Q: What does DFT-HSE06 give for a Zr atom occupying a Nb lattice site (Zr_Nb) in rhombohedral CsNbCl6 (R-3m, #166) (1 in 4)?
A: The computed largest Eg near the Fermi energy is 2.763 eV, the net spin magnetisation per cell is 1 Bohr magnetons and the maximum site-projected spin moment is 0.109 Bohr magnetons.

Q: What does DFT-HSE06 give for cubic Cs2KIrO6 (Fm-3m, #225)?
A: The computed largest Eg near the Fermi energy is 1.637 eV and the computed energy of the lowest unoccupied state relative to the highest occupied state is 1.637 eV.

Task: estimate the DFT-HSE06 result for a Ga atom occupying a Zn lattice site (Ga_Zn) (site 3 of 4) in monoclinic Hg3Zn4Te7 (Cm, #8) (8.33% Ga).
Answer: computed largest Eg near the Fermi energy 0.786 eV and computed energy of the lowest unoccupied state relative to the highest occupied state 0.000 eV

Q: What does TPSS give for a Ge atom occupying a Ga lattice site (Ge_Ga) in orthorhombic ordered Sc0.25Ga0.25Al0.5N (Cmmm, #65) (1 in 4)?
A: The computed largest Eg near the Fermi energy is 2.086 eV and the computed energy of the lowest unoccupied state relative to the highest occupied state is 0.000 eV.

Q: What does DFT-HSE06 give for Rh substituting for P in CuPN2 (I-42d) (25% Rh)?
A: The computed largest Eg near the Fermi energy is 1.141 eV and the computed energy of the lowest unoccupied state relative to the highest occupied state is 0.984 eV.

Q: What does rVV10 give for a neutral Cd-on-Sn antisite (Cd_Sn) (site 2 of 2) in monoclinic ordered Mg0.5Cd1.5SnO3 (Pm, #6) (24-atom cell) (remark: doubtful: it relaxed to a cell whose proportions differ from the given one's by over 8%)?
A: The computed largest Eg near the Fermi energy is 0.260 eV and the computed energy of the lowest unoccupied state relative to the highest occupied state is 0.260 eV.

Q: What does DFT-HSE06 give for a Te atom occupying a Sb lattice site (Te_Sb) in rhombohedral CaZnSbH (R-3m, #166) (1 in 8)?
A: The computed largest Eg near the Fermi energy is 1.044 eV and the computed energy of the lowest unoccupied state relative to the highest occupied state is 0.000 eV.

Q: What does DFT-HSE06 give for a neutral Se-on-S antisite (Se_S) in trigonal Y2SSeH2 (P-3m1, #164) (54-atom cell)?
A: The computed largest Eg near the Fermi energy is 2.758 eV and the computed energy of the lowest unoccupied state relative to the highest occupied state is 2.758 eV.

Task: estimate the DD-RSH-CAM result for a neutral missing Sc atom (v_Sc) in rhombohedral ScBiO3 (R-3, #148) (30-atom cell) (remark: doubtful).
Answer: computed largest Eg near the Fermi energy 1.768 eV

Q: What does RS-DDH give for a neutral Ga vacancy in AgGaSe2O8 (C2/m) (48-atom cell)?
A: The computed largest Eg near the Fermi energy is 2.254 eV, the net spin magnetisation per cell is 3 Bohr magnetons and the maximum site-projected spin moment is 0.596 Bohr magnetons.

Task: estimate the DFT-r2SCAN result for a neutral Rb vacancy (9-fold site) in Cs4Rb2SbBi (P-6m2) (32-atom cell).
Answer: computed largest Eg near the Fermi energy 0.410 eV and computed energy of the lowest unoccupied state relative to the highest occupied state 0.000 eV

Q: What does HSE06+D3(BJ) give for a Mg atom occupying a Si lattice site (Mg_Si) in orthorhombic SiSe2 (1 in 12)?
A: The computed largest Eg near the Fermi energy is 2.116 eV, the computed energy of the lowest unoccupied state relative to the highest occupied state is 0.148 eV, the net spin magnetisation per cell is 2 Bohr magnetons and the maximum site-projected spin moment is 0.202 Bohr magnetons.
Measurements on undoped SiSe2 (phase not stated) find a band gap of 2.4 eV.